Calculations on the gas-phase reaction Ca(dmae)2 → Ca(dmae) + dmae (dmae: 2-dimethylaminoethoxo) with PBE0-D3(BJ) yield a d(Ca-O) to the leaving ligand in the reactant of 2.128 Å, a d(Ca-N) to the leaving ligand in the reactant of 2.527 Å, a cumulative Wiberg-Mayer bond order of the leaving ligand to the remaining fragment of 0.38, a net charge on the dissociating ligand in the undissociated reactant from Bader analysis of -0.80 e and an electronic dissociation energy to unrelaxed fragments of 473 kJ mol⁻¹.